{"formula": "pašavaite (Pd3Pb2Te2)", "xc": "r²SCAN+rVV10", "ΔH_f [eV/atom]": -0.39}
{"formula": "Ca4AsBr5", "sg": "Cmmm", "xc": "DFT (r2SCAN)", "bulk modulus B_0 [GPa]": 31}